DFT results

Calculations on a pair made of Si-site As and Si-site Al in low quartz (silica) (N↑ − N↓ equivalent to 1 μB at q = -1 and 0 μB at q = -2) with DD-r2SCAN (remark: one charge is never the lowest (negative U); the pair isn't bound at some charges; such barriers missed their lab check, and real ones can be far lower) yield an electron capture barrier Eb (classical, CCD, initial charge state q = -1) of 0.18 eV and an activation barrier for capture of an electron at charge -1, Marcus model of 0.25 eV.